DFT results

ScCuPtSn [F-43m] by DFT-HSE06 => average volume per atom 17.0 Å³ per atom
Cd$_2$Mg$_2$S$_5$Zn [I$\bar{4}$m2] by PET-MAD-S 1.6 (machine-learned potential) (remark: without LO-TO splitting) => top zone-centre optical mode 396 cm^-1
O$_8$Ru$_3$W [Immm] by SG4 => average volume per atom 10.6 Å³ per atom
Ca2SCl2 [R-3m] by r2SCAN+D3(BJ) => E$_{form}$ -2.67 eV atom⁻¹
Sc3GaAlN5 [R3m], -1.5% uniaxial strain along [0001] by DFT-PBEsol => min. optical phonon freq. at Γ (imag. as negative) 63.55 cm^-1, average high-frequency dielectric constant 6.434, direction-averaged n(0) 2.536, birefringence n$_∥$ − n$_⊥$ relative to the optic axis -0.053
In6NP4As [R3] by GAM => E$_{form}$ 0.05 eV atom⁻¹
As$_3$Ca$_4$Na$_4$P [P$\bar{4}$3m] by optB86b-vdW => E$_{form}$ -0.88 eV atom⁻¹
SnC [P42/mnm] by rev-vdW-DF2 => min. optical phonon freq. at Γ (imag. as negative) 41.93 cm^-1
Cr$_5$MoSi$_2$ [P$\bar{4}$m2] by MACE-MPA-0 (machine-learned potential) => transverse sound velocity v$_t$ of the polycrystalline aggregate 4.310 km/s, Debye temperature from elastic constants 624.8 K
ordered Rb0.5K0.5HCl2 [No. 97] by PET-OMat-S+D3(BJ) (machine-learned potential) => bulk elastic modulus 16 GPa
C$_6$Si$_3$Ta$_2$Zr [P3m1] by DFT-PBEsol => average volume per atom 12.4 Å³ per atom
LaNb2Ru3 [P4/mmm], +2.4% biaxial strain in the (100) plane by SevenNet-0 (machine-learned potential) => average volume per atom 18.3 Å³ per atom